theta-TaN [P-6m2, no. 187] by PBEsol (remark: not checked against measurements) => electron-phonon coupling constant λ 0.0364, transport electron-phonon coupling constant λ_tr (along a) 0.0369, transport electron-phonon coupling constant λ_tr (along c) 0.0397, logarithmic average phonon energy ω_log 18.7 meV
gaseous V(NEtMe)2⁺, triplet, cation of: bis(ethylmethylamido)vanadium by ωB97M-V//ωB97X-D3(BJ) (remark: the singlet is spin-contaminated, so the true gap is probably about twice this) => electronic energy of the singlet relative to the triplet 0.44 eV
gaseous Ta(SH)4⁻, singlet, anion of: tetrakis(sulfanyl)tantalum by PBE0-D3(BJ)//ωB97X-D3(BJ) (remark: a ground state's spin is unsure) => electronic energy of the triplet relative to the singlet 0.07 eV
amorphous oxide of Ga and Zn in the atomic ratio 1:2, O atom (bonded to 4 Zn; 3.13 Å from the defect) at an O vacancy holding one H (charge +1; as H on metal; the missing O was bonded to 2 Ga and 1 Zn; nearest metals Ga at 1.8 Å, Zn at 1.9 Å, Zn at 2.5 Å, Ga at 3.2 Å and Zn at 3.6 Å) by LAK on r²SCAN geometries (remark: such values missed their lab check; a learned potential made the glass; includes a lasting rearrangement of the glass) => quadrupole coupling C_Q of ¹⁷O 3.87 MHz
8-formula-unit BaTiO3 perovskite supercell with 2 Sn substituted for Ti, one special quasirandom structure, stress-free by LDA (remark: not checked against measurements) => energy relative to 0.75 perovskite BaTiO3 + 0.25 perovskite BaSnO3 0.0 meV per formula unit
pristine NiSi(010) in the Pnma setting with b as the smallest lattice parameter, W atom (bonded to 6 C) of intact adsorbed W(CO)6, 0.89 nm⁻² coverage by RPBE ΔSCF on r²SCAN+rVV10 geometries (remark: its lab check passed, but had no case like this; the thin slab distorts; the surface is metastable, as it has a lower form; its calibration, in a metal, may not carry over; a bond of the surface opens; less sure for a transition metal in a compound) => core-level W 4f7/2 binding energy (from the Fermi level, calibrated to one measured line) 31.23 eV
C2H6 on clean Rh(111), coverage 1.01 × 10¹⁴ cm⁻², molecular state by rev-vdW-DF2 (remark: the same calculation in r2SCAN+rVV10 missed its lab check) => adsorption energy (negative if bound) -0.29 eV
4H-SiC [P63mc], vacancy of Si next to interstitial H, 4H polytype, charge 0, spin 3/2, on the hexagonal site of Si, about C3v symmetry, nucleus: Si with 4 C at 1.88 to 1.89 Å, 4.61 Å from the atom with the most spin, mean of 3 alike by HSE06 (remark: a state with opposed spins is lower; not HSE06's ground state) => net spin on the atom (in its Voronoi cell) 0.007 electrons, net s spin on the atom (in its PAW sphere) 0.001 electrons, net p spin on the atom (in its PAW sphere) 0.003 electrons, net d spin on the atom (in its PAW sphere) 0.001 electrons
the reaction cyclo[CCHCHCHCH]* → cyclo[CCCHCHCH]* + H* on Ru(10-11) by harmonic transition-state theory on r²SCAN+rVV10//rev-vdW-DF2 (remark: the same calculation in rev-vdW-DF2 missed its lab check on barriers) => log10 of the forward rate constant in s⁻¹ (200 °C) 7.9, log10 of the forward rate constant in s⁻¹ (300 °C) 8.9, log10 of the forward rate constant in s⁻¹ (400 °C) 9.6, log10 of the backward rate constant in s⁻¹ (300 °C, per site at unit coverages) 6.7
layered hexagonal AlN co-doped with 12.5 cat% Zn and 12.5 cat% Hf, held flat, 0 GPa, Al36Zn6Hf6N48 quasirandom supercell, single configuration by r2SCAN (remark: not checked against measurements) => lattice constant a 3.366 Å, lattice constant c 4.303 Å
clean tungsten (110) versus OH-terminated amorphous HfO2 (6.7 OH/nm²), initial uptake of tetrakis(dimethylamido)hafnium after the inhibitor benzaldehyde (100 Pa; a full layer wherever it stays), precursor pressure at the surface 10 Pa by transition-state theory on optB88-vdW//r²SCAN+rVV10 (no better than guessing on published processes) (remark: r2SCAN+rVV10 missed its lab check on sticking probabilities; first steps on ideal surfaces, not a film's selectivity; one patch of a glass that a learned potential made; this approach missed its lab check on selectivity; uptake on W(110) may be too high) => log10 of the uptake rate on W(110) over that on HfO2 (150 °C) -4.8, log10 of the uptake rate on W(110) over that on HfO2 (250 °C) -5.9, log10 of the uptake rate on W(110) over that on HfO2 (350 °C) -6.7
H2O + Ge(OH)3(NHGe(OH)3) → Ge(OH)3(NH2) + Ge(OH)4 (in water), un-ionized molecules at 1 M in pure water, without explicit solvation by PBE0-D3(BJ)/SMD//B3LYP-D4 (remark: checked against only a few measurements) => Gibbs energy of reaction at 25 °C -20.3 kJ/mol
α-cristobalite SiO2(101) with 4.9 single silanols per nm², band of the O-H stretch of OH bonded to Hf (the higher in wavenumber of 2 such; one mode per cell) at the reacting site after the step Hf-O-H* + SiH3(NiPr2) → Hf-O-SiH3* + HNiPr2 (earlier: HfCl4 binds at O-H and loses Cl as HCl, then H2O replaces the grafted group's Cl with OH, releasing HCl (three times)), 1.6 nm² cell by rev-vdW-DF2 (remark: such values missed their lab check in r2SCAN+rVV10; the product may have lower forms) => harmonic wavenumber 3728 cm-1
non-crystalline In–Ga–Zn oxide with [In]:[Ga]:[Zn] = 2:1:2, O atom (bonded to 2 In and 1 Ga; 2.76 Å from the defect) at an O vacancy holding two H (charge 0; as two H on metals; the missing O was bonded to 3 In and 1 Ga; nearest metals Ga at 1.9 Å, In at 2.3 Å, In at 2.6 Å, In at 2.6 Å and Ga at 3.3 Å) by LAK on r²SCAN geometries (remark: such values missed their lab check; a learned potential made the glass) => quadrupole coupling C_Q of ¹⁷O 5.27 MHz
the gas-phase dissociative electron attachment e⁻ + MoCl(CO) → MoCl⁻ + CO by PBE0-D3(BJ)//ωB97X-D3(BJ) (remark: not checked against measurements; a ground state's spin is unsure) => thermochemical threshold energy at 0 K 0.44 eV
amorphous Ga-Zn oxide (Ga:Zn = 1:5), Zn atom (with a share of the trapped electrons; neighbours O at 2.02, 2.06 and 2.17 Å; nearest metal Zn at 2.51 Å; 3.29 Å from the defect) at an O vacancy holding one H (charge -1; as H on metal; the missing O was bonded to 4 Zn; nearest metals Zn at 1.8 Å, Zn at 1.8 Å, Zn at 2.2 Å, Zn at 2.7 Å and Zn at 3.3 Å) by r2SCAN (remark: a learned potential made the glass; metals trap two of the electrons, and in HSE06 such forms are almost never as stable as charge +1) => gain of s electrons in the atom's sphere (relative to the same atom without the defect) 0.09